{"formula": "HfTe5", "sg": "Pmmn", "xc": "vdW-DF3-opt2", "net spin moment [μ_B/atom]": 0.00}
{"formula": "CdZnS4", "sg": "No. 14", "xc": "r²SCAN", "net spin moment [μ_B/atom]": 0.00}
{"formula": "Bi2Ir2O7", "sg": "Imma", "xc": "r²SCAN", "net spin moment [μ_B/atom]": 0.00}
{"formula": "trifluorosulfonium tetrafluoroborate ((SF3)(BF4))", "sg": "No. 62", "xc": "r²SCAN", "net spin moment [μ_B/atom]": 0.00}
{"formula": "Hf6CO", "sg": "No. 163", "xc": "r²SCAN", "net spin moment [μ_B/atom]": 0.00}
{"formula": "Sc3Ti5C8", "sg": "R-3m", "xc": "r²SCAN", "net spin moment [μ_B/atom]": 0.00}
{"formula": "Ra2U2O7", "sg": "No. 63", "xc": "r²SCAN+U", "net spin moment [μ_B/atom]": 0.00}
{"formula": "BaMg2Ga2N4", "sg": "No. 8", "xc": "HSE", "net spin moment [μ_B/atom]": 0.00}
{"formula": "LaYAl2O6", "sg": "No. 31", "xc": "HSE", "net spin moment [μ_B/atom]": 0.00}
{"formula": "alpha-nitrogen(III) fluoride", "sg": "No. 62", "xc": "rev-vdW-DF2", "net spin moment [μ_B/atom]": 0.00}
{"formula": "Zr3Ti5Re", "sg": "No. 1", "xc": "r²SCAN", "net spin moment [μ_B/atom]": 0.00}
{"formula": "AgNiCoO4", "sg": "No. 11", "xc": "r²SCAN", "net spin moment [μ_B/atom]": 0.00}
{"formula": "MgBe3Te4", "sg": "Pmc21", "xc": "r²SCAN+rVV10", "net spin moment [μ_B/atom]": 0.00}
{"formula": "KCoO2", "sg": "No. 61", "xc": "r²SCAN+U+rVV10", "net spin moment [μ_B/atom]": 0.00}
{"formula": "Bi4As3Te", "sg": "No. 6", "xc": "r²SCAN+rVV10", "net spin moment [μ_B/atom]": 0.00}
{"formula": "A15 Mo3Ir", "xc": "GGA-PBEsol", "net spin moment [μ_B/atom]": 0.00}
{"formula": "orthorhombic indium(II) sulfide", "xc": "r²SCAN+rVV10", "net spin moment [μ_B/atom]": 0.00}
{"formula": "MgBe4Te4S", "sg": "No. 160", "xc": "r²SCAN+rVV10", "net spin moment [μ_B/atom]": 0.00}
{"formula": "LaMg2N2", "sg": "P-3m1", "xc": "r²SCAN", "net spin moment [μ_B/atom]": 0.00}
{"formula": "Co9SnGe8", "sg": "No. 187", "xc": "r²SCAN", "net spin moment [μ_B/atom]": 0.00}
{"formula": "Cd4Se3S", "sg": "I-42m", "xc": "r²SCAN", "net spin moment [μ_B/atom]": 0.00}
{"formula": "Nd2PdPtO5", "sg": "Pna21", "xc": "r²SCAN", "remark": "4f moments left out", "net spin moment [μ_B/atom]": 0.00}
{"formula": "Sr6La2Al4O15", "sg": "No. 5", "xc": "HSE", "net spin moment [μ_B/atom]": 0.00}
{"formula": "GaTaO4", "sg": "Cmmm", "xc": "r²SCAN", "net spin moment [μ_B/atom]": 0.00}